Crystal & Space group & System & Functional & Remark & Result \\
\hline
Mg$_{2}$AgAlS$_{4}$ & No. 121 & Cu replacing Mg, 1 in every 10 substituted & r2SCAN meta-GGA & - & lattice parameter along the a axis 5.713 Å; c 10.64 Å; average distance from the impurity site to the 4 nearest atoms 2.321 Å; relative change in volume per atom -1.228 % \\
BaLa$_{2}$Co & No. 164 & (11$\bar{2}$0) surface plane, slab thickness = 10.1 Å & DFT (PBEsol) & - & vacuum work function 2.70 eV \\
RuRhCo & No. 156 & Mn replacing Rh, 1 in every 9 substituted & DFT (PBEsol) & - & lattice parameter along the a axis 2.618 Å; c 6.302 Å; average distance from the impurity site to the 12 nearest atoms 2.602 Å; relative change in volume per atom -0.686 % \\
Ru$_{2}$Co$_{2}$CuAl$_{5}$ & No. 123 & - & r2SCAN meta-GGA & - & lattice parameter along the a axis 2.959 Å; c 14.24 Å; volumetric mass density 6.903 g/cm³; mean nearest-neighbour (NN) spacing 2.512 Å; shortest nearest-neighbor distance 2.497 Å \\
In$_{4}$AlAs$_{3}$Sb$_{2}$ & No. 8 & - & r2SCAN meta-GGA & - & enthalpy of formation -0.34 eV/atom \\
InAl$_{2}$NAs$_{2}$ & No. 8 & S replacing N, 1 in every 6 substituted & r2SCAN meta-GGA & - & density of electronic states g(E) within roughly 0.4 eV on either side of the Fermi level 0.093 states/eV per atom \\
TiRh$_{2}$ & No. 65 & - & PET-OMAD-S (machine-learned potential) & - & V/N 13.9 A^3/atom \\
Co$_{2}$NiAl$_{4}$ & No. 160 & - & HSE06 hybrid DFT & - & density of electronic states g(E) within roughly 0.2 eV on either side of the Fermi level 0.270 states/eV per atom; spin polarization near E$_{F}$ -7.94 %; max. atomic spin moment m$_{s}$ 1.714 Bohr magnetons \\
V$_{5}$W$_{4}$ & No. 164 & Mo replacing W (next to 8 V), 1 in every 16 substituted & DFT (PBEsol) & - & density of electronic states g(E) within roughly 0.4 eV on either side of the Fermi level 0.969 states/eV per atom \\
CdI2-type calcium iodide & No. 164 & - & r²SCAN+D3(BJ)-ATM & - & V/N 40.8 A^3/atom \\
HfMoN & No. 156 & neutral Mo vacancy defect, 27-site supercell, all Δμ = 0 relative to the elemental phases & SCAN+rVV10 & doubtful: it includes the strain energy of another functional's geometry & formation energy 1.95 eV \\
SrMg$_{2}$Ag$_{2}$Sn$_{2}$ & No. 166 & (10$\bar{1}$0) surface plane, slab thickness = 6.8 Å & DFT (PBEsol) & - & density of electronic states g(E) within roughly 0.2 eV on either side of the Fermi level 0.504 states/eV per atom \\
Ba$_{2}$LaCo$_{2}$TaO$_{8}$ & No. 123 & - & HSE06 hybrid DFT & - & density of electronic states g(E) within roughly 0.4 eV on either side of the Fermi level 0.009 states/eV per atom; max. atomic spin moment m$_{s}$ 2.619 Bohr magnetons \\
Ir3CuAl4 & P4/mmm & - & r2SCAN meta-GGA & - & V/N 13.3 A^3/atom \\
Ta$_{2}$Mo$_{2}$C$_{3}$ & No. 12 & (001) surface plane, slab thickness = 15.6 Å & HSE06 hybrid DFT & doubtful: it includes the strain energy of another functional's geometry & surface energy per unit area 2.47 J/m2 \\
ordered In$_{0.375}$Ga$_{0.625}$P & No. 8 & neutral native Ga interstitial, 48-atom simulation cell & r2SCAN meta-GGA & - & max. displacement of host atoms 0.142 Å \\